Q: What does TM give for TaRu4Au in F-43m (at the lattice parameters of TaFe4Au)?
A: The density of states within about 0.2 eV of the Fermi level is 1.016 states/eV per atom.